Within r2SCAN+rVV10//rev-vdW-DF2, gaseous Ga2(C4H11OSi)2(CH2SiMe3)4 in the saturated vapor over solid Ga2(C4H11OSi)2(CH2SiMe3)4 (C4H11OSi has SMILES C[Si](C)(C)C[O-], CH2SiMe3 has SMILES C[Si](C)(C)[CH2-]) (molecular crystal, space group P-1, 2 formula units per primitive cell) (remark: the same calculation in rev-vdW-DF2 missed its lab check on differences between like compounds; melting and decomposition are ignored) is found to have a mole fraction at the temperature giving a vapor pressure of 1 Torr of 1.

gaseous Bi2F10 in the saturated vapor over solid BiF5 (chain structure, space group I4/m, 1 formula unit per primitive cell) was studied in r2SCAN+rVV10//rev-vdW-DF2 (remark: the same calculation in rev-vdW-DF2 missed its lab check on differences between like compounds; melting and decomposition are ignored; the crystal's bond lengths may be wrong, to judge by measurements), where its mole fraction at the temperature giving a vapor pressure of 1 Torr equals 0.85.